Computed values

Compound  Space group  System  Method  Remark  Result
Sr2SbBr  I41/amd  -  DFT-LDA  doubtful  ε∞ (isotropic average) 7.023; static refractive index n(0) averaged over directions 2.650
monoclinic Cd2Si2PAs3  No. 5  -  GGA-PBEsol  -  heat of formation -0.12 eV per atom
stannite Cu2CdGeSe4  I-42m  Sn substituting for Ge, 1 in 8  r²SCAN  -  length of lattice vector a 5.782 Å; lattice parameter c 11.14 Å; average of the 4 shortest interatomic distances from the doping site 2.563 Å; change in cell volume per atom 0.805 %
Rh3Cu5  R-3m  neutral N interstitial, 32-atom cell  r²SCAN  -  density of states within about 0.4 eV of the Fermi energy 0.756 states/eV per atom
In5AlN2As4  P3m1  neutral N vacancy (4-fold site), 36-atom cell  DFT-LDA  -  density of states within about 0.4 eV of the Fermi energy 0.168 states/eV per atom
monoclinic RuSr3C4(010) surface  No. 12  9.4 Å film  GGA-PBEsol  -  WF 3.35 eV
fcc Zr(110) surface  -  14.2 Å film  r²SCAN+rVV10  -  density of states within about 0.2 eV of the Fermi energy 1.382 states/eV per atom
monoclinic Rb2Te5  No. 12  Va_Rb^{×}, 28-atom cell  GGA-PBEsol  -  calculated maximum bandgap in the neighbourhood of the Fermi energy 0.269 eV; calculated E_LUMO − E_HOMO 0.000 eV
orthorhombic SnCuAg2(100) surface  No. 59  9.2 Å film  GGA-PBEsol  -  specific surface energy 0.82 J/m^2
orthorhombic Ta3B4  No. 71  In_Ta (7-fold site), 16.7% In  r²SCAN  -  length of lattice vector a 3.092 Å; lattice parameter b 3.358 Å; lattice parameter c 14.26 Å; average of the 7 shortest interatomic distances from the doping site 2.522 Å; change in cell volume per atom 2.673 %
orthorhombic VNbTi2Si4  No. 47  Pb_Ti (next to 4 Nb and 8 Si), 12.5% Pb  r²SCAN  -  length of lattice vector a 3.537 Å; lattice parameter b 4.506 Å; lattice parameter c 7.471 Å; average of the 12 shortest interatomic distances from the doping site 2.962 Å; change in cell volume per atom 3.509 %
orthorhombic Ag2GeSSe2  No. 36  -  PET-OMat-S (machine-learned potential)  -  softest optical mode frequency at q = 0 (negative if unstable) 21.21 1/cm